First-principles data

Within RPBE on r2SCAN geometries, vacancy-mediated migration of Ni in AlRh (No. 221) (on Rh's site, paired with a vacancy of Rh, rich limits set by the pure elements or spontaneous vacancies, ignoring other compounds) (remark: the same calculation in r2SCAN missed its lab check; an upper bound; diffusion in real samples may be far faster) is found to have a Q with thermal equilibrium vacancies (Rh-rich limit) of 4.63 eV and a Q with thermal equilibrium vacancies (Al-rich limit) of 3.05 eV.
Si₃N₄ (No. 159) (α-Si3N4-type structure, in tension along [10-10], other stresses relaxed) was studied in r²SCAN (remark: this method missed its lab check), where its ideal tensile strength σ_ideal at the first Cauchy stress maximum equals 55.0 GPa and its ideal strength normalized by Young's modulus equals 0.149.
Within LAK on r2SCAN geometries, an In atom (neighbours O at 2.12, 2.15, 2.19, 2.20 and 2.39 Å; H at 1.80 Å; nearest metal In at 3.27 Å; 1.8 Å from the defect) at interstitial H (charge -1; as H on metal; nearest metals In at 1.8 Å, In at 2.1 Å, In at 3.1 Å, Ga at 3.3 Å and Ga at 3.3 Å) in amorphous In-Ga-O with In:Ga = 1:1 (remark: such values missed their lab check, which had only other elements; a learned potential made the glass; usually not the lowest form at this charge; includes a lasting rearrangement of the glass) is found to have a C_Q(¹¹⁵In) of 271 MHz and an asymmetry parameter of the nuclear quadrupole interaction of 0.75.
Within HSE06 on r2SCAN geometries, Zn₂SnO₄ (P₄₁₂₂) doped to 1.5×10²¹ cm⁻³ with Al on the Zn sublattice (6.25% of sites) (periodic array of neutral dopants, site beside 6 O, at the undoped r2SCAN lattice, site symmetry 2, no spin-orbit coupling) (remark: not checked against measurements) is found to have a Fermi energy measured from the bottom of the conduction band for rigid filling of the undoped host bands with as many electrons of 1.385 eV and a DOS at the Fermi level in the rigid-band approximation (undoped host, same electron density) of 2.2e+21 per eV per cm³.
Within HSE06 on r2SCAN geometries, a Zn atom (bonded to 4 O; 2.57 Å from the defect) at an O vacancy holding two H (charge +2; as one H on metal and a hydroxyl; the missing O was bonded to 2 Ga and 1 Zn; nearest metals Ga at 1.7 Å, Zn at 2.0 Å, Ga at 2.9 Å, Zn at 3.0 Å and Ga at 3.3 Å) in amorphous Ga-Zn-O with Ga:Zn = 1:5 (remark: such values missed their lab check; a learned potential made the glass) is found to have a C_Q (e²qQ/h) of ⁶⁷Zn of 28.1 MHz.
Within DD-r2SCAN, As on the Te site in zinc-blende CdTe (in its lowest form at each charge) (remark: not checked against measurements) is found to have a relaxation volume ΔV_rel of the -1 charge state, Fermi energy at the valence band edge of -16.0 Å^3, a relaxation volume (charge state -1, electron reservoir at the CBM) of -29.4 Å^3, a dΔE_f/dε for (001) in-plane biaxial strain (positive in tension), q = -1, εF = 0 at the VBM of 28 meV/% and a slope of defect formation energy vs. tensile strain, uniaxial stress along [110], charge -1, Fermi level at the valence band edge of 14 meV/%.
aluminum on Co sites in the B20 CoSi(001) / N-terminated TiN(111) coincidence interface (one solute atom per 1.15 nm², matched at 6:15 surface cells, rotated by 0°, TiN strained by 1.5% and -2.4%) was studied in PBEsol (remark: the same calculation in r2SCAN missed its lab check; an idealized interface, with no sites tried inside the TiN; the interface was relaxed in a higher electronic state), where its ΔW_sep per solute atom (Rice-Wang), solute on the TiN fracture surface, negative for embrittlement equals -1.27 eV.
a (-201)-oriented freestanding β-Ga₂O₃ (C2/m) film 6 cation layers thick (indexed on a 12.2 × 3.0 × 5.8 Å cell, 2×1 cell, with 2 × (O added as a peroxide) on each face per 45 Å² cell) was studied in r2SCAN+rVV10 (remark: not checked against measurements), where its mean d(M–O_3c) at the surface equals 1.90 Å, its mean Bader charge of 3-coordinate oxygen at the surface equals -1.27 e, its mean bond length of peroxide O bound to 1 cation (at the surface) equals 1.81 Å, its mean Bader charge of peroxide O bound to 1 cation (at the surface) equals -0.61 e, its mean bond length of peroxide-type O with 2 cation bonds at the surface equals 1.95 Å and its Bader charge of surface peroxo-O coordinated by 2 cations, averaged equals -0.69 e.